First-principles data

crystal	space group	case	method	volume [Å³ per atom]
CdPbSb4Sn2	I-4, No. 82	-0.8% biaxial strain in the (001) plane	HSE06	37.7